formula, symmetry, case, method, remark, result
TiO(SeO3), "P21/c, monoclinic", -, r2SCAN+rVV10, -, net magnetic moment μ 0.00 μB per atom
zinc thorium nitride (ZnThN2), "Pnma, orthorhombic", -, HSE06, -, formation energy per atom -1.00 eV per atom
ordered CsSn0.5Ge0.5, "P-42c, tetragonal", (210) surface plane, r2SCAN, perhaps lowered by a distortion, surface energy γ 0.22 J/m²
hexagonal nickel selenide, -, -, r2SCAN, -, "phonon mean free path at 50% cumulative lattice thermal conductivity at 300 K (BTE, r2SCAN) 9.1 nm; four-phonon scattering fraction for heat-carrying modes at 300 K from the Boltzmann transport equation with r2SCAN 14.5 %"
intermetallic Mg4Hg2CdGa, "I4/mcm, tetragonal", -, r2SCAN, with spin-orbit coupling, ΔE vs. competing phases 41 meV per atom
Pt2GeP2S, "Pca21, orthorhombic", (001) surface plane, r2SCAN, may be polar, surface energy γ 1.44 J/m²
SrTe3O8, "P42/m, tetragonal", (110) surface plane, r2SCAN+rVV10, -, ionisation energy 5.10 eV
titanium oxide (Ti4O5), "I4/m, tetragonal", -, r2SCAN+U, -, maximum on-site magnetic moment 0.88 μ_B; Js 0.00 T; energy change from FM to the most stable non-FM ordering -256.1 meV per magnetic atom
hafnium tantalum oxide (Hf2Ta2O9), "P2/m, monoclinic", -, r2SCAN, -, shear modulus of elasticity 56 GPa; E-modulus 153 GPa
Li2TiO3 (lithium metatitanate), "Cmc21, orthorhombic", -, r2SCAN+U, -, net magnetic moment μ 0.00 μB per atom
strontium lanthanum oxide (Sr21La6O26), "Immm, orthorhombic", (110) surface plane, r2SCAN, -, surface energy γ 0.51 J/m²
aluminum chromium molybdenum oxide (Al2CrMoO6), "P-3m1, trigonal", -, r2SCAN+U, -, K0 223 GPa
strontium hafnium oxide (Sr2HfO4), "Pbca, orthorhombic", -, r2SCAN, -, electronic dielectric constant 3.76; lowest optical phonon frequency at Γ 47 cm⁻¹; top of the phonon spectrum at Γ with the LO–TO correction applied 815 cm⁻¹; mean infrared-active phonon frequency 128 cm⁻¹
CuPtO3, C2/m, -, r2SCAN+U, -, cell volume per atom 10.8 Å^3/atom
Si3O6I, C2/m, no spin, r2SCAN+rVV10, -, theoretical density 2.58 g/cc; cohesive energy Ec 5.99 eV per atom
kesterite copper zinc silicon selenide, -, temperature: 300, r2SCAN, -, "highest principal lattice thermal conductivity (LTC) at 300 K from an r2SCAN phonon BTE calculation 4.78 W/(m·K); directionally averaged lattice thermal conductivity κl at 300 K for a monoisotopic composition (Peierls–Boltzmann equation, r2SCAN) 4.80 W/(m·K); four-phonon scattering fraction for heat-carrying modes at 300 K from the Boltzmann transport equation with r2SCAN 14.3 %; phonon mean free path at 50% cumulative lattice thermal conductivity at 300 K (BTE, r2SCAN) 129.8 nm; κ_lat along the a axis at 300 K from the phonon Boltzmann equation in r2SCAN 4.75 W/(m·K); b-axis lattice thermal conductivity at 300 K from the Boltzmann transport equation with r2SCAN 4.75 W/(m·K)"